Simulation summary

formula	space group	case	functional	remark	result
BeCu2GeS4	Aem2	-	PBEsol	doubtful	hole effective mass (harmonic mean over directions) 0.879 m_e
Cd3HgZn4Se8	R3m	at 6 GPa	PBEsol	doubtful: the gap is so narrow that the bands may be inverted	hole effective mass (harmonic mean over directions) 0.175 m_e
magnesium cadmium zinc oxide (MgCd2Zn2O5)	Cm	-	BEEF-vdW	-	hole effective mass (harmonic mean over directions) 0.424 m_e
sodium iron aluminum hydride (NaFeAlH6)	P312	(0001) biaxial strain, ε = +1.5%	r2SCAN	doubtful	hole effective mass (harmonic mean over directions) 6.511 m_e
SiH2Br2	C2/c	at a pressure of 4 GPa	HISS	doubtful	hole effective mass (harmonic mean over directions) 1.468 m_e
GaPO4	P6222	-	r2SCAN	doubtful	hole effective mass (harmonic mean over directions) 3.382 m_e
gallium vanadate (GaVO4)	Pnc2	-	MGGAC	doubtful	hole effective mass (harmonic mean over directions) 2.501 m_e
C7H8N4S	P21	at a pressure of 1 GPa	r²SCAN+D3(BJ)	-	hole effective mass (harmonic mean over directions) 2.791 m_e
PbTaNbV2O11	R3m	-	r2SCAN	-	hole effective mass (harmonic mean over directions) 2.048 m_e
Sn3Ge2SiN8	R3m	-	GLLB-SC	-	hole effective mass (harmonic mean over directions) 0.540 m_e
Zn3STe2	Imm2	-	r2SCAN	-	hole effective mass (harmonic mean over directions) 0.268 m_e
LaScAl2O6	P4/mmm	-	LDA	-	hole effective mass (harmonic mean over directions) 0.743 m_e
strontium zinc oxide (SrZnO2)	R-3m	+2% (10-10) biaxial strain, out-of-plane dimension fixed	vdW-DF2	-	hole effective mass (harmonic mean over directions) 1.504 m_e; strain energy per atom 8.310 meV/atom; average in-plane stress (σxx + σyy)/2 (tensile > 0) 3.173 GPa
Pb7S2Se2Te3	R-3m	-	optB88-vdW	doubtful	hole effective mass (harmonic mean over directions) 0.141 m_e
ScCsTe2O8	P-3m1	cell parameters taken from ScCsSe2O8	HSE06	doubtful	hole effective mass (harmonic mean over directions) 2.654 m_e
Sr2CPNIBr	Pm	-	GLLB-SC	-	hole effective mass (harmonic mean over directions) 1.664 m_e
CaS2C2O6F6	R-3	(0001) biaxial strain, ε = -1.2%	r²SCAN+D3(BJ)	doubtful	hole effective mass (harmonic mean over directions) 5.212 m_e
Zr5SSe9	P3m1	-	r²SCAN+D3(BJ)	-	hole effective mass (harmonic mean over directions) 0.358 m_e; Voigt–Reuss–Hill shear modulus 24.17 GPa; E_Hill 58.87 GPa; elastic stiffness constant C11 120.7 GPa; elastic stiffness constant C12 24.69 GPa
C18H16Cl2N4Pd	P-1	at 0.5 GPa	r2SCAN	doubtful	hole effective mass (harmonic mean over directions) 7.426 m_e
HMnOI	Cmc21	-	SOGGA11	-	hole effective mass (harmonic mean over directions) 0.616 m_e; maximum site-projected spin moment 4.523 μB
NaScAsH	P63mc	-	EV93	-	hole effective mass (harmonic mean over directions) 0.444 m_e
LiZnCdGaSe4	I-4	(110) biaxial strain, ε = +1.5%	r2SCAN	-	hole effective mass (harmonic mean over directions) 0.403 m_e; strain energy per atom 2.926 meV/atom; average in-plane stress (σxx + σyy)/2 (tensile > 0) 1.235 GPa
Al2TeO6	P-31m	(11-20) biaxial strain, ε = -1.5%	r2SCAN	-	hole effective mass (harmonic mean over directions) 0.991 m_e; strain energy per atom 7.344 meV/atom; average in-plane stress (σxx + σyy)/2 (tensile > 0) -8.327 GPa
MgCdZnPbS4	I-4	-	PBEsol	-	hole effective mass (harmonic mean over directions) 0.886 m_e
SRO (SrRuO3)	P21/m	-	r2SCAN	doubtful	hole effective mass (harmonic mean over directions) 0.975 m_e
LiLa2AuO2Te2	P-4m2	-	r2SCAN	-	hole effective mass (harmonic mean over directions) 0.432 m_e
Mg3Hg2S4Se	I-4m2	-	r2SCAN	-	hole effective mass (harmonic mean over directions) 0.506 m_e
scandium indium gallium nitride (Sc3InGaN5)	Imm2	(001) biaxial strain, ε = -1.5%	PBEsol	-	hole effective mass (harmonic mean over directions) 0.461 m_e; strain energy per atom 7.410 meV/atom; average in-plane stress (σxx + σyy)/2 (tensile > 0) -6.983 GPa
ordered WS1.5Se0.5	Cm	-	r²SCAN+rVV10	-	hole effective mass (harmonic mean over directions) 0.689 m_e
scheelite lutetium orthovanadate	-	(001) biaxial strain, ε = -0.8%	r2SCAN	-	hole effective mass (harmonic mean over directions) 2.062 m_e; strain energy per atom 1.781 meV/atom; average in-plane stress (σxx + σyy)/2 (tensile > 0) -2.638 GPa
Na2SiMoN4	I-4	(001) biaxial strain, ε = +4.5%	PBEsol	doubtful	hole effective mass (harmonic mean over directions) 1.742 m_e
C12H4F4At2O2	P-1	-	LDA	-	hole effective mass (harmonic mean over directions) 4.360 m_e